Calculated properties

At the GGA-PBEsol level, F in an interstitial position in c-In2O3 (defect charge of -1) shows a F–O distance (4th to 6th nearest O atoms) of 2.55 Å and a radial spring constant between fluorine and the 4th to 6th closest oxygen atoms of 3.1 eV/Å².
According to r²SCAN, F in an interstitial position in wurtzite ZnO (defect charge of -1) has a F–O distance (4th to 6th nearest O atoms) of 2.51 Å and a radial spring constant between fluorine and the 4th to 6th closest oxygen atoms of 3.8 eV/Å².